Computed values

1. SnZnBa (112̄0) surface (P6₃/mmc), 9.3 Å slab: r2SCAN surface formation energy 0.72 J/m^2
2. Zr₄Mg₅ (110) surface (I4/mmm), 13.9 Å slab: r2SCAN surface formation energy 1.89 J/m^2
3. CaSrSi (110) surface (F4̄3m), 7.8 Å slab: HSE06 surface formation energy 0.69 J/m^2
4. monoclinic germanium oxide (001) surface, 4.4 Å slab: rigid-ion Morse (force field) surface formation energy 2.18 J/m^2
5. ScAuSn (P63mc), (10-10) surface, 15.7 Å film: HSEsol (remark: doubtful: it includes the strain energy of another functional's geometry) surface formation energy 1.60 J/m^2
6. Ti2C (P-3m1), (10-10) surface, 10.5 Å film: PBEsol surface formation energy 2.76 J/m^2
7. Zn₂CuTa (110) surface (P4mm), 7.9 Å slab: HSE06 (remark: doubtful: it includes the strain energy of another functional's geometry) surface formation energy 1.80 J/m^2
8. Cu₃Sr (112̄0) surface (P6₃/mmc), 10.4 Å slab: HSE06 (remark: doubtful: it includes the strain energy of another functional's geometry) surface formation energy 0.89 J/m^2
9. Au4In (I4/m), (100) surface, 13.2 Å film: HSE06 (remark: doubtful: it includes the strain energy of another functional's geometry) surface formation energy 0.91 J/m^2
10. PdCoTi₂ (110) surface (P4/mmm), 7.9 Å slab: MACE-MPA-0 (machine-learned potential) surface formation energy 1.75 J/m^2
11. Fe₂ErSi₂ (100) surface (I4/mmm), 7.8 Å slab: PBEsol surface formation energy 2.35 J/m^2
12. HfCrRuAl (F-43m), (110) surface, 11.0 Å film: AM05 (remark: doubtful: it includes the strain energy of another functional's geometry) surface formation energy 2.57 J/m^2
13. Al₂Ag₂Y (110) surface (P4/nmm), 6.4 Å slab: r2SCAN surface formation energy 1.35 J/m^2
14. ZnNi₈Si₂ (010) surface (Immm), 9.3 Å slab: HSE06 (remark: doubtful: it includes the strain energy of another functional's geometry) surface formation energy 2.19 J/m^2
15. Ta6Ru5Rh (C2/m), (110) surface, 8.1 Å film: r²SCAN+SOC (remark: doubtful: it includes the strain energy of another functional's geometry) surface formation energy 3.19 J/m^2
16. MgSc2N (P63/mmc), (10-10) surface, 13.9 Å film: BLYP (remark: doubtful: it includes the strain energy of another functional's geometry) surface formation energy 1.03 J/m^2